DFT results

vdW-DF-C09 predicts that La on the Sc site (LaSc) (8-fold site) in ZnPt2IrSc4 in #166 (1 out of 16) (remark: doubtful: it includes the strain energy of another functional's geometry) has a ΔE_sub of 1.44 eV. HSE06+D3(BJ) predicts that a neutral S vacancy defect (VS) (site 4 of 4) in TiZr2S4Se2 in #8 (36-atom supercell) (remark: doubtful) has a calculated largest eigenvalue gap in the neighborhood of the Fermi level of 0.590 eV.